Simulation summary

Within rev-vdW-DF2, intralayer Co interstitial in free-standing monolayer 1T-SnS2 (remark: the same atoms are lower as another defect; not checked against measurements) is found to have an E_form of the neutral defect relative to bulk hcp Co of 1.39 eV. Within rev-vdW-DF2, Ge on Ga's site in free-standing monolayer GaSe (remark: a lower bound, as the guest's own compounds aren't counted; not checked against measurements) is found to have an energy of formation when neutral, gallium-rich, taking germanium from its diamond-structure crystal of 1.62 eV and an energy of formation when neutral, selenium-rich, taking germanium from its diamond-structure crystal of 0.56 eV. NH_Se defect in free-standing single-layer 2H-WSe2 was studied in rev-vdW-DF2 (remark: a lower bound, as the guest's own compounds aren't counted; not checked against measurements), where its formation energy in the neutral charge state in the W-rich limit, with N and H referenced to gas-phase N2 and H2, respectively equals -1.06 eV and its formation energy in the neutral charge state in the Se-rich limit, with N and H referenced to gas-phase N2 and H2, respectively equals -0.32 eV. Within rev-vdW-DF2, Mo_W defect in a free-standing 2H-WS2 monolayer (remark: a lower bound, as the guest's own compounds aren't counted; not checked against measurements) is found to have a formation energy of the neutral defect under W-rich conditions, with μ_Mo referenced to bcc Mo of -0.21 eV and a formation energy of the neutral defect under S-rich conditions, with μ_Mo referenced to bcc Mo of -2.70 eV.